Calculated properties

When AgBaCrO6Te in R3 is calculated with r2SCAN, the atomic volume is 12.3 Å³/atom.
When the (001) surface of Ta3As2 in I4/mmm is calculated with r2SCAN+rVV10, the γ_surf is 0.42 J m-2.
We ran r2SCAN on MgIr2O4 in Fd-3m and found that its fraction of the positive contribution to thermal expansion canceled by modes with negative Grüneisen parameters at 300 K (r2SCAN) is 8 % and its r2SCAN full-QHA average linear CTE at 300 K is 4.3 10⁻⁶/K.
We ran r2SCAN+rVV10 on TlNbO2F2 in Cm and found that its crystallographic density Dx is 6.41 g/cm^3 and its cohesive energy Ec is 5.50 eV atom⁻¹.
When CaRe4Si2 in P4_2/mnm is calculated with Meep, on r2SCAN, the dense-line contrast of the mask is 94.8 % and the best focus (BF) difference between two pitches on the photomask is 6.7 nm.
We ran r2SCAN on Bi4Nb12O13Ta6 in P4/mmm (remark: the magnetic order is undecided) and found that its magnetic moment per atom is 0.02 μB/atom.
We ran r2SCAN on C3Th4 in Pm-3m (no spin) and found that its atomic volume is 21.6 Å³/atom.
When Li3Mo2Rh6Sc in Immm is calculated with rev-vdW-DF2, the theoretical VBM–CBM gap is 0.00 eV.
We ran r2SCAN+U on RhVO4 in P2/c (no spin) and found that its formation energy per atom is -1.75 eV atom⁻¹.
When MgPb4Se5 in I4/m is calculated with HSE06, the theoretical direct gap Eg^dir is 1.45 eV.
We ran r2SCAN on AlBO3 in Cc and found that its magnetic moment per atom is 0.00 μB/atom.
We ran r2SCAN+rVV10 on Tl2HgS4 in I-4 and found that its atomic volume is 26.2 Å³/atom.
We ran r2SCAN+D4 on TeTi2 in P4/nmm (remark: the magnetic order is undecided) and found that its largest site-resolved magnetic moment is 0.36 μ_B, its magnetisation μ0M is 0.00 T, its spin polarization ratio at the Fermi energy (absolute value) is 0.00 % and its energy of the lowest non-ferromagnetic order relative to the ferromagnetic state is -4 meV per magnetic atom.
When the (0001) facet of As2Li3Y in P-3m1 is calculated with r2SCAN (remark: may be polar), the γ_surf is 0.86 J m-2.
We ran r2SCAN+DMFT at 600 K with a fixed double counting, paramagnetic, with an assumed rate for phonons on Mn3Sb in P6_3/mmc (double counting: fixed, bands: r2scan, kelvin: 600) and found that its ρ_DMFT(600 K) is 209 micro-ohm cm and its Seebeck coefficient S of the paramagnetic phase at T = 600 K from DMFT is 3 uV/K.
When tetragonal scheelite BiO4V is calculated with r2SCAN, the modulus of rigidity (G) is 46 GPa and the Young's modulus E is 125 GPa.
When O7Ru2Sr2 in Cmc2_1 is calculated with r2SCAN, the magnetic moment per atom is 0.00 μB/atom.
We ran r2SCAN+U on Ba4FeO12Os2Sr in R-3m and found that its atomic volume is 14.4 Å³/atom.
We ran r2SCAN on In2MgP4Sn in I-42m and found that its ε_elec from r2SCAN is 8.80.
We ran r2SCAN on the (11-21) facet of NiO9Ti2Zn3 in P3c1 (no spin) (remark: may be polar) and found that its γ_surf is 1.39 J m-2.
We ran r2SCAN on Cs2VSbO6 in Pnma (temperature: 300) and found that its r2SCAN Boltzmann-transport lattice thermal conductivity κl along the best-conducting direction at 300 K is 2.49 W m-1 K-1, its isotope-pure κph at T = 300 K, averaged over directions (BTE, r2SCAN) is 1.32 W m-1 K-1, its r2SCAN BTE 4ph share of heat-carrying phonon scattering at T = 300 K is 14.3 %, its phonon MFP at 50% of cumulative κL at 300 K from the Boltzmann transport equation with r2SCAN is 5.8 nm, its lattice thermal conductivity κa at 300 K from r2SCAN BTE calculations is 0.90 W m-1 K-1 and its lattice thermal conductivity along the b axis at 300 K (BTE, r2SCAN) is 2.49 W m-1 K-1.
We ran a fit to the RPA's screening (on r2SCAN's bands) on Ga2PSe in P3m1 and found that its range-separation parameter μ is 1.21 Å⁻¹.
We ran r2SCAN on As6Co3Fe2NaTi3W2 in P3m1 and found that its modulus of rigidity (G) is 62 GPa and its Young's modulus E is 159 GPa.
We ran r2SCAN+rVV10 on Bi2Hg3O6 in R-3c and found that its magnetic moment per atom is 0.00 μB/atom.
When GePd8 in I4/mmm is calculated with r2SCAN, the atomic volume is 14.8 Å³/atom.
When B2BeSi2 in Pnma is calculated with r2SCAN, the magnetic moment per atom is 0.00 μB/atom.
We ran vdW-DF3-opt2 on GeLi6SbSe2 in I4/mmm and found that its magnetic moment per atom is 0.00 μB/atom.
We ran r2SCAN on ZrAgIn in F-43m and found that its atomic volume is 22.6 Å³/atom.
When Lu2Cu2O5 in Pna21 is calculated with HSE06, the theoretical direct gap Eg^dir is 3.66 eV.
We ran G0W0@r2SCAN, with spin-orbit coupling where it matters, averaged at 300 K, over all directions on ordered Ge0.25Si0.75C in Pmn2_1 and found that its direction-averaged hole mass from G0W0 is 1.03 m0.
When As2Lu3Se in Immm (start: r²SCAN) is calculated with G0W0@r2SCAN, the G0W0 electron lifetime at 2 eV is 7.6 fs, the mean free path for inelastic scattering of 2 eV electrons at the G0W0 level is 5.1 nm, the hot-hole lifetime at 2 eV (G0W0) is 20.6 fs, the G0W0 hole inelastic mean free path at 2 eV is 9.2 nm and the mean free path for inelastic scattering of 5 eV electrons at the G0W0 level is 1.0 nm.
When AgScV2Te4 in Pmna is calculated with HSE06, the theoretical direct gap Eg^dir is 1.24 eV.